Computed values

| compound | system | functional | remark | result |
|---|---|---|---|---|
| aqueous cleavage of the Si-O bond of Si(OH)2-O in the ring Si(OH)2O(Si(OH)2O) (a cluster model of strained SiO2) by H3PO4 | 3 additional explicit H₂O, etchant at 1 mol L⁻¹, alternative pathway (associative) rather than the lowest found | ωB97M-V/SMD//B3LYP-D4 | this method missed its lab check; a structure keeps a stray imaginary mode | largest free energy barrier at 25 °C measured from the reactants or any preceding minimum 20.6 kJ mol⁻¹ |
| Si–Si bond scission by aqueous OH⁻ in SiH2(OH)-Si(GeH3)3 (SiGe cluster model) | associative attack at 1 molar etchant, with 3 more water molecules included explicitly | ωB97M-V/C-PCM//B3LYP-D4 | this method missed its lab check | largest free energy barrier at 25 °C measured from the reactants or any preceding minimum 46.6 kJ mol⁻¹; common logarithm of the transition-state theory (TST) rate per bond per second in 1 molar etchant at 25 °C 4.6 |
| oxidation of the Ge–H bond in the Ge cluster model GeH(GeH3)2-H by H2O2 in aqueous solution | no further explicit waters, etchant at 1 mol/L, one-step oxidation | PBE0-D3(BJ)/SMD//B3LYP-D4 | this method missed its lab check; a closed shell was kept, though an open one is lower; B3LYP-D4 and ωB97M-V disagree, so the saddle may be misplaced; ωB97M-V's barriers for Ge and SiGe are far above those from measured etch rates | largest free energy barrier at 25 °C measured from the reactants or any preceding minimum 124.3 kJ mol⁻¹; common logarithm of the transition-state theory (TST) rate per bond per second in 1 molar etchant at 25 °C -9.0 |
| HF-induced splitting of Si(NH2)3-NHCH3 (SiCN model cluster) at its Si–N bond with H3O⁺ as co-reactant under aqueous conditions | extra explicit H2O: 3, etchant: 1 mol/L, preassociated, mechanism: associative | r²SCAN-D4/SMD//B3LYP-D4 | this method missed its lab check; probably overstates the barrier, as another protonated group would leave first; ωB97M-V's Si-N barriers are far below those from measured etch rates | largest free energy barrier at 25 °C measured from the reactants or any preceding minimum 43.2 kJ mol⁻¹; log10 of the per-bond transition state theory rate in s⁻¹ at 25 °C with 1 M preformed etchant complex 5.2 |
| hydrolysis of the Si-Si bond in Si(OH)3-SiH3 (a cluster model of silicon) in aqueous solution | associative reaction in pure water with 2 more waters included explicitly | r²SCAN-D4/SMD//B3LYP-D4 | this method missed its lab check | largest free energy barrier at 25 °C measured from the reactants or any preceding minimum 88.0 kJ mol⁻¹; log10 of the reaction rate per bond in 1/s from the Eyring equation for pure water at 25 °C -2.6 |
| P–O hydrolysis of PO(OH)2-OPO(OH)2 (PSG cluster model) in pure water | adduct-free direct route in pure H₂O, 3 explicit waters in addition to the reactants | DLPNO-CCSD(T)/CBS//B3LYP-D4 plus ωB97M-V/SMD solvation | this method missed its lab check | largest free energy barrier at 25 °C measured from the reactants or any preceding minimum 107.6 kJ mol⁻¹; log10 of the reaction rate per bond in 1/s from the Eyring equation for pure water at 25 °C -6.1 |
| aqueous cleavage of the Si-N bond of SiF3-N(SiH3)2 (a cluster model of silicon nitride) by NH2OH (by its O) | 3 additional explicit H₂O, etchant at 1 mol L⁻¹, alternative pathway (associative) rather than the lowest found | r²SCAN-D4/SMD//B3LYP-D4 | this method missed its lab check; ωB97M-V's Si-N barriers are far below those from measured etch rates | largest free energy barrier at 25 °C measured from the reactants or any preceding minimum 49.0 kJ mol⁻¹ |
| aqueous-phase reaction of HF with Si(SiH3)2(OH)-SiH3 (Si cluster model) that breaks the Si-Si bond | associative attack at 1 molar etchant, with 6 more water molecules included explicitly | ωB97M-V/C-PCM//B3LYP-D4 | this method missed its lab check | largest free energy barrier at 25 °C measured from the reactants or any preceding minimum 106.3 kJ mol⁻¹; common logarithm of the transition-state theory (TST) rate per bond per second in 1 molar etchant at 25 °C -5.8 |